First-principles data

* K2CaSb4O12 [R-3]: r²SCAN volume 14 Å³/atom
* La4NiN [C2/m]: r²SCAN volume 26 Å³/atom
* Li3AuTe2 [Ibam]: r²SCAN volume 23 Å³/atom
* CaBeSi [P4/nmm]: r²SCAN+rVV10 volume 18 Å³/atom